Simulation summary

With DFT (r2SCAN), we obtain for orthorhombic Ga4O9Sb2 (Pbam) a density-of-states mass of conduction electrons of 0.73 m_0, an effective density of states in the conduction band at room temperature of 1.6e+19 cm^-3, an energy difference between the first and second conduction bands of 0.81 eV, a hole effective mass m_h* of 3.1 m_0, a m_dh* of 6.1 m_0 and an effective density of states for holes at room temperature of 3.7e+20 cm^-3. Calculations on trigonal sodium bismuth vanadium chloride NaBiVCl6 (P-31c) with r²SCAN+U+rVV10 yield a density-of-states mass of conduction electrons of 2.6 m_0, an effective density of states in the conduction band at room temperature of 1.1e+20 cm^-3, a spacing of the two lowest conduction bands in the spin channel of the CBM of 0.00 eV, a ΔE from CBM to opposite-spin CBM of 0.04 eV, a hole effective mass m_h* of 12 m_0 and a m_dh* of 5.9 m_0. Calculations on tetragonal strontium bismuth nickel oxide Sr2BiNiO6 (I4/m) with r²SCAN+U yield a density-of-states mass of conduction electrons of 2.0 m_0, an effective density of states in the conduction band at room temperature of 6.9e+19 cm^-3, a spacing of the two lowest conduction bands in the spin channel of the CBM of 2.88 eV, a ΔE from CBM to opposite-spin CBM of 0.66 eV, a hole effective mass m_h* of 0.81 m_0 and a m_dh* of 0.69 m_0. Calculations on triclinic Ag2BaSe6Te2 (P-1) with r²SCAN+rVV10 yield a density-of-states mass of conduction electrons of 0.95 m_0, an effective density of states in the conduction band at room temperature of 2.3e+19 cm^-3, an energy difference between the first and second conduction bands of 0.51 eV, a hole effective mass m_h* of 0.46 m_0, a m_dh* of 1.3 m_0 and an effective density of states for holes at room temperature of 3.7e+19 cm^-3. With DFT (r2SCAN), we obtain for Ba3CeRe2N8 (P-3m1) a density-of-states mass of conduction electrons of 30 m_0, an effective density of states in the conduction band at room temperature of 4.1e+21 cm^-3, an energy difference between the first and second conduction bands of 0.00 eV, a hole effective mass m_h* of 1.4 m_0, a m_dh* of 3.9 m_0 and an effective density of states for holes at room temperature of 1.9e+20 cm^-3. Calculations on β-Li2O5Te2 with DFT (r2SCAN) yield a density-of-states mass of conduction electrons of 4.1 m_0, an effective density of states in the conduction band at room temperature of 2.1e+20 cm^-3, an energy difference between the first and second conduction bands of 0.00 eV, a hole effective mass m_h* of 4.6 m_0, a m_dh* of 4.7 m_0 and an effective density of states for holes at room temperature of 2.6e+20 cm^-3. Calculations on monoclinic strontium manganese zirconium nitride SrMnZrN3 (P2_1/m) with DFT (r2SCAN) yield a density-of-states mass of conduction electrons of 1.6 m_0, an effective density of states in the conduction band at room temperature of 5.3e+19 cm^-3, a spacing of the two lowest conduction bands in the spin channel of the CBM of 0.48 eV, a hole effective mass m_h* of 0.91 m_0, a m_dh* of 1.8 m_0 and an effective density of states for holes at room temperature of 6.2e+19 cm^-3. Calculations on triclinic Cs2Fe(SO4)2·2H2O (P-1) with r²SCAN+U yield a density-of-states mass of conduction electrons of 25 m_0, an effective density of states in the conduction band at room temperature of 3.1e+21 cm^-3, a spacing of the two lowest conduction bands in the spin channel of the CBM of 0.05 eV, a m_dh* of 26 m_0, an effective density of states for holes at room temperature of 3.3e+21 cm^-3 and a separation of the two highest valence bands in the VBM spin channel of 1.26 eV. Calculations on monoclinic AsCdI3Zn2 (Pm) with r²SCAN+rVV10 yield a density-of-states mass of conduction electrons of 0.17 m_0, an effective density of states in the conduction band at room temperature of 1.7e+18 cm^-3, an energy difference between the first and second conduction bands of 0.69 eV, a hole effective mass m_h* of 0.49 m_0, a m_dh* of 0.88 m_0 and an effective density of states for holes at room temperature of 2.1e+19 cm^-3. With r²SCAN+U, we obtain for monoclinic calcium tungsten oxide Ca2W3O8 (Cm) a density-of-states mass of conduction electrons of 14 m_0, an effective density of states in the conduction band at room temperature of 1.3e+21 cm^-3, an energy difference between the first and second conduction bands of 0.75 eV, a hole effective mass m_h* of 3.0 m_0, a m_dh* of 6.8 m_0 and an effective density of states for holes at room temperature of 4.5e+20 cm^-3. With DFT (r2SCAN), we obtain for Li4AlNbO6 (C2) a density-of-states mass of conduction electrons of 4.8 m_0, an effective density of states in the conduction band at room temperature of 2.6e+20 cm^-3, an energy difference between the first and second conduction bands of 0.28 eV, a hole effective mass m_h* of 2.3 m_0, a m_dh* of 6.9 m_0 and an effective density of states for holes at room temperature of 4.5e+20 cm^-3. Calculations on triclinic magnesium indium tungsten oxide MgIn6WO12 (P-1) with r²SCAN+U yield a density-of-states mass of conduction electrons of 0.27 m_0, an effective density of states in the conduction band at room temperature of 3.5e+18 cm^-3, a spacing of the two lowest conduction bands in the spin channel of the CBM of 1.53 eV, a hole effective mass m_h* of 22 m_0, a m_dh* of 12 m_0 and an effective density of states for holes at room temperature of 1.1e+21 cm^-3. Calculations on triclinic C8H11NO7 (P-1) with r²SCAN+rVV10 yield a density-of-states mass of conduction electrons of 4.3 m_0, an effective density of states in the conduction band at room temperature of 2.2e+20 cm^-3, an energy difference between the first and second conduction bands of 0.34 eV, a hole effective mass m_h* of 4.9 m_0, a m_dh* of 6.2 m_0 and an effective density of states for holes at room temperature of 3.9e+20 cm^-3. Calculations on monoclinic Ag2AsKSSe3 (Cm) with r²SCAN+rVV10 yield a density-of-states mass of conduction electrons of 0.21 m_0, an effective density of states in the conduction band at room temperature of 2.3e+18 cm^-3, an energy difference between the first and second conduction bands of 2.00 eV, a hole effective mass m_h* of 0.63 m_0, a m_dh* of 0.69 m_0 and an effective density of states for holes at room temperature of 1.4e+19 cm^-3. With DFT (r2SCAN), we obtain for tetragonal KCmMo2O8 (I-4) a density-of-states mass of conduction electrons of 2.7 m_0, an effective density of states in the conduction band at room temperature of 1.1e+20 cm^-3, a spacing of the two lowest conduction bands in the spin channel of the CBM of 0.17 eV, a hole effective mass m_h* of 17 m_0, a m_dh* of 14 m_0 and an effective density of states for holes at room temperature of 1.4e+21 cm^-3. Calculations on monoclinic rubidium lutetium beryllium fluoride RbLuBeF6 (P2_1/m) with DFT (r2SCAN) yield a density-of-states mass of conduction electrons of 0.56 m_0, an effective density of states in the conduction band at room temperature of 1.1e+19 cm^-3, an energy difference between the first and second conduction bands of 0.95 eV, a hole effective mass m_h* of 32 m_0, a m_dh* of 19 m_0 and an effective density of states for holes at room temperature of 2.1e+21 cm^-3. Calculations on orthorhombic NbO6RbTe (Imma) with DFT (r2SCAN) yield a density-of-states mass of conduction electrons of 1.0 m_0, an effective density of states in the conduction band at room temperature of 2.7e+19 cm^-3, an energy difference between the first and second conduction bands of 0.89 eV, a hole effective mass m_h* of 2.5 m_0, a m_dh* of 5.9 m_0 and an effective density of states for holes at room temperature of 3.6e+20 cm^-3. With r²SCAN+rVV10, we obtain for RaN (C2/m) a density-of-states mass of conduction electrons of 0.82 m_0, an effective density of states in the conduction band at room temperature of 1.8e+19 cm^-3, a spacing of the two lowest conduction bands in the spin channel of the CBM of 0.51 eV, a hole effective mass m_h* of 4.0 m_0, a m_dh* of 5.2 m_0 and an effective density of states for holes at room temperature of 3e+20 cm^-3. With DFT (r2SCAN), we obtain for rhombohedral lutetium yttrium nitride LuYN2 (R-3m) a density-of-states mass of conduction electrons of 0.59 m_0, an effective density of states in the conduction band at room temperature of 1.1e+19 cm^-3, a hole effective mass m_h* of 0.48 m_0, a m_dh* of 1.1 m_0, an effective density of states for holes at room temperature of 3.1e+19 cm^-3 and an energy offset between the first and second valence bands of 0.00 eV. With r²SCAN+U, we obtain for CaTi2O4 (I41/a) a density-of-states mass of conduction electrons of 2.6 m_0, an effective density of states in the conduction band at room temperature of 1e+20 cm^-3, a spacing of the two lowest conduction bands in the spin channel of the CBM of 0.00 eV, a hole effective mass m_h* of 33 m_0, a m_dh* of 20 m_0 and an effective density of states for holes at room temperature of 2.2e+21 cm^-3. Calculations on monoclinic lithium barium manganese sulfide LiBaMnS3 (P2_1/m) with DFT (r2SCAN) yield a density-of-states mass of conduction electrons of 4.1 m_0, an effective density of states in the conduction band at room temperature of 2.1e+20 cm^-3, a spacing of the two lowest conduction bands in the spin channel of the CBM of 0.00 eV, a hole effective mass m_h* of 2.2 m_0, a m_dh* of 3.4 m_0 and an effective density of states for holes at room temperature of 1.6e+20 cm^-3. Calculations on triclinic calcium silver fluoride Ca2AgF6 (P-1) with DFT (r2SCAN) yield a density-of-states mass of conduction electrons of 7.5 m_0, an effective density of states in the conduction band at room temperature of 5.2e+20 cm^-3, a spacing of the two lowest conduction bands in the spin channel of the CBM of 4.23 eV, a ΔE from CBM to opposite-spin CBM of 4.19 eV, a hole effective mass m_h* of 4.7 m_0 and a m_dh* of 3.2 m_0. Calculations on C18H15NO5 (Cc) with r²SCAN+rVV10 yield a density-of-states mass of conduction electrons of 13 m_0, an effective density of states in the conduction band at room temperature of 1.2e+21 cm^-3, an energy difference between the first and second conduction bands of 0.00 eV, a m_dh* of 19 m_0, an effective density of states for holes at room temperature of 2.1e+21 cm^-3 and an energy offset between the first and second valence bands of 0.00 eV. With r²SCAN+rVV10, we obtain for triclinic C10H10CuN6O6 (P-1) a density-of-states mass of conduction electrons of 12 m_0, an effective density of states in the conduction band at room temperature of 1e+21 cm^-3, a spacing of the two lowest conduction bands in the spin channel of the CBM of 0.40 eV, a ΔE from CBM to opposite-spin CBM of 0.40 eV, a hole effective mass m_h* of 48 m_0 and a m_dh* of 12 m_0. Calculations on orthorhombic Ba3GeP4 (Pnma) with r²SCAN+rVV10 yield a density-of-states mass of conduction electrons of 1.7 m_0, an effective density of states in the conduction band at room temperature of 5.7e+19 cm^-3, an energy difference between the first and second conduction bands of 0.00 eV, a hole effective mass m_h* of 0.72 m_0, a m_dh* of 1.2 m_0 and an effective density of states for holes at room temperature of 3.3e+19 cm^-3. With r²SCAN+U, we obtain for monoclinic lanthanum nickel oxide La2Ni2O5 (C2/c) a density-of-states mass of conduction electrons of 2.9 m_0, an effective density of states in the conduction band at room temperature of 1.2e+20 cm^-3, a spacing of the two lowest conduction bands in the spin channel of the CBM of 0.08 eV, a hole effective mass m_h* of 3.4 m_0, a m_dh* of 4.0 m_0 and an effective density of states for holes at room temperature of 2e+20 cm^-3. Calculations on CsNaSb (I4/mmm) with r²SCAN+rVV10 yield a density-of-states mass of conduction electrons of 0.44 m_0, an effective density of states in the conduction band at room temperature of 7.2e+18 cm^-3, an energy difference between the first and second conduction bands of 0.68 eV, a hole effective mass m_h* of 0.79 m_0, a m_dh* of 1.6 m_0 and an effective density of states for holes at room temperature of 5.1e+19 cm^-3. Calculations on orthorhombic O8PbSe2U (Pmc2_1) with DFT (r2SCAN) yield a density-of-states mass of conduction electrons of 38 m_0, an effective density of states in the conduction band at room temperature of 5.8e+21 cm^-3, an energy difference between the first and second conduction bands of 0.00 eV, a hole effective mass m_h* of 4.7 m_0, a m_dh* of 5.3 m_0 and an effective density of states for holes at room temperature of 3.1e+20 cm^-3. With DFT (r2SCAN), we obtain for cubic francium tantalum nitride FrTaN2 (Fd-3m) a density-of-states mass of conduction electrons of 0.77 m_0, an effective density of states in the conduction band at room temperature of 1.7e+19 cm^-3, an energy difference between the first and second conduction bands of 0.00 eV, a hole effective mass m_h* of 0.58 m_0, a m_dh* of 4.2 m_0 and an effective density of states for holes at room temperature of 2.2e+20 cm^-3. Calculations on LiTlCaO3 (P21/m) with DFT (r2SCAN) yield a density-of-states mass of conduction electrons of 0.36 m_0, an effective density of states in the conduction band at room temperature of 5.4e+18 cm^-3, an energy difference between the first and second conduction bands of 1.80 eV, a hole effective mass m_h* of 2.2 m_0, a m_dh* of 2.9 m_0 and an effective density of states for holes at room temperature of 1.2e+20 cm^-3. Calculations on trigonal sodium calcium aluminum fluoride NaCaAlF6 (P321) with DFT (r2SCAN) yield a density-of-states mass of conduction electrons of 0.58 m_0, an effective density of states in the conduction band at room temperature of 1.1e+19 cm^-3, an energy difference between the first and second conduction bands of 1.74 eV, a m_dh* of 33 m_0, an effective density of states for holes at room temperature of 4.8e+21 cm^-3 and an energy offset between the first and second valence bands of 0.00 eV. With DFT (r2SCAN), we obtain for triclinic rubidium silver titanium fluoride RbAg2TiF8 (P-1) a density-of-states mass of conduction electrons of 6.1 m_0, an effective density of states in the conduction band at room temperature of 3.8e+20 cm^-3, a spacing of the two lowest conduction bands in the spin channel of the CBM of 2.20 eV, a ΔE from CBM to opposite-spin CBM of 2.27 eV, a hole effective mass m_h* of 8.7 m_0 and a m_dh* of 6.3 m_0.